Q: What does DFT-r2SCAN give for intermetallic GdLu₂Cd₃ (Cmmm, #65)?
A: The largest atomic magnetic moment is 7.39 μB, the magnetization is 0.62 T, the modulus of the electron spin polarization P(EF) is 14 % and the E(lowest non-FM order) − E(FM) is 6 meV per magnetic atom.

Q: What does r2SCAN+rVV10 give for the (001) intermetallic LiScBi surface (P4/nmm, #129)?
A: The WF is 3.2 eV.

Q: What does HSE06 defect energies with mass action give for MoS₂ doped to 10^20.67 cm⁻³ with niobium and grown at 1100 °C with the anion chemical potential a fraction 0.9 of the way from the anion-poor to the anion-rich limit (remark: an upper limit)?
A: The common logarithm of the compensating charge per cubic centimetre is 12.

Task: estimate the r2SCAN+rVV10 result for CuGeI₃ (Pm, #6).
Answer: net magnetization 0.0 Bohr magnetons per atom

Q: What does r2SCAN+rVV10 give for the (111) surface of BaBi3 (Pm-3m)?
A: The surface energy σ is 0.5 J m-2.

Q: What does DFT-r2SCAN give for intermetallic ScZrOs₂ (Fm3̄m, #225)?
A: The formation energy is -0.6 eV/atom.

Task: estimate the r2SCAN+rVV10 result for BrNZn₂ (Pna2₁, #33).
Answer: formation energy -0.5 eV/atom

Q: What does r2SCAN+rVV10 give for the (110) epsilon-zinc hydroxide surface?
A: The surface energy σ is 0.7 J m-2.

Task: estimate the DFT-r2SCAN result for the (001) surface of Ca3Cu2Si2 (Immm).
Answer: WF 2.4 eV

Task: estimate the DFT-r2SCAN result for AsPSi₇Zn (R3m, #160).
Answer: theoretical density 3.00 g/cc, decomposition energy (negative if stable) 58 meV per atom, cohesive energy Ec 4.12 eV/atom and electronic DOS g(EF) 0.14 per eV per atom

Q: What does r2SCAN+rVV10 give for IrB₂ (iridium diboride) (P6₃/mmc, #194)?
A: The theoretical density is 12.54 g/cc, the cohesive energy Ec is 6.79 eV/atom and the electronic DOS g(EF) is 0.37 per eV per atom.

Q: What does r2SCAN+rVV10 give for SrCa3O4 (Cmmm)?
A: The net magnetization is 0.0 Bohr magnetons per atom.

Q: What does rev-vdW-DF2 give for SnO₂ (tin dioxide) (P3̄m1, #164)?
A: The theoretical density is 6.10 g/cc and the decomposition energy (negative if stable) is 196 meV per atom.
Experimentally, SnO2 (tetragonal, P42/mnm) has a density of 6.9 g/cm³.

Task: estimate the DFT-r2SCAN result for Ti2RhGa8 (P4/mmm).
Answer: net magnetization 0.0 Bohr magnetons per atom

Q: What does DFT-r2SCAN give for the (211) chalcopyrite copper aluminum disulfide surface (I4̄2d, #122)?
A: The surface energy σ is 0.8 J m-2.

Q: What does VASP (PBEsol with hybrid band edges) give for SnSe with a SnS content of 35% and sodium doping of 10^19.86 cm⁻³, for a growth temperature of 510 °C and an anion share of 1?
A: The log₁₀(p/cm⁻³) is 19.86, the common logarithm of the compensating charge per cubic centimetre is 15.15, the decimal logarithm of the solubility in atoms per cubic centimetre is 20.14 and the thermodynamic supersaturation is -0.107 eV.